Formula & Symmetry & Case & Functional & Remark & Result \\
\hline
PdPt5Ge3 & Amm2 & (010) surface, 11.6 Å film & PBE & - & work function φ 5.05 eV \\
C & R$\bar{3}$m & neutral C interstitial, 36-atom cell & r²SCAN0 & doubtful: the moment doesn't fit the electron count, so bands are partly filled on this k-mesh & theoretical HOMO-LUMO energy gap ΔE$_{HL}$ 0.000 eV; cell spin magnetic moment 1 μB; maximum local spin moment 0.484 μB \\
pseudobrookite Ti$_{2}$MgO$_{5}$(001) surface & - & 15.0 Å film & PBEsol & - & IP 6.13 eV \\
rocksalt ScN & Fm$\bar{3}$m & - & LDA & - & Voigt–Reuss–Hill shear modulus 172.8 GPa; VRH-averaged elastic modulus E 410.8 GPa; elastic stiffness c11 444.5 GPa; elastic stiffness c12 107.4 GPa; elastic stiffness c44 175.7 GPa; Voigt-Reuss-Hill Poisson ratio ν$_{VRH}$ 0.189 \\